BaSr2AlO (P4/mmm) was studied in DFT-PBEsol (remark: doubtful: the cell and its end members may not have kept one structure), where its E_mix (ref. Ba3AlO and Sr3AlO, both Pm-3m) equals 8.482 meV atom⁻¹.